W3Ti5C4 (space group R3m, no. 160), vanadium replacing W (site 3 of 3), site fraction 1/12; r²SCAN+D3(BJ)-ATM; electronic DOS in a window of about ±0.4 eV centered on the Fermi energy 0.660 states/eV per atom
Mg3CaGe8O20 (space group Pm, no. 6); DFT (r2SCAN); cell volume per atom 10.3 Å³/atom